{"formula": "monoclinic ZnRh₂Ni₆", "sg": "C2/m", "xc": "DFT (r2SCAN)", "elastic tensor component C46 [GPa]": 7.5}